Simulation summary

At the rev-vdW-DF2 level, PbCdTe$_{2}$ in P-6m2, No. 187 (at 4.5 gigapascals) shows an electronic density of states near the Fermi level (within about 0.2 eV) of 0.452 states/eV per atom.

According to r2SCAN, RuNiSnSi in Pmn2$_{1}$, No. 31 (biaxial ε$_{∥}$ = +2.4%, (100) plane) has an electronic density of states near the Fermi level (within about 0.2 eV) of 0.450 states/eV per atom.